At the r2SCAN level, monoclinic Ba2SO5 (C2) (remark: doubtful: the cell and its end members may not have kept one structure) shows an energy of mixing from BaO3 and BaS3 in the Aea2 structure of -311.0 meV/atom.